| Compound | Space group | Case | Method | Remark | top zone-centre optical mode [1/cm] |
|---|---|---|---|---|---|
| potassium sodium phosphide (K2NaP) | F-43m, No. 216 | - | DFT (PBEsol) | without LO-TO splitting | 165 |
| gallium aluminum nitride (GaAl5N6) | P3m1, No. 156 | -2% [0001] uniaxial strain | DFT (r2SCAN) | without LO-TO splitting | 901 |
| mercury zinc sulfide (Hg2Zn3S5) | R3m, No. 160 | -1% [11-20] uniaxial strain | Stillinger-Weber (force field) | without LO-TO splitting | 456 |
| Sr2Au2CoO2S2 | I4/mmm | - | DFT (r2SCAN) | without LO-TO splitting | 468 |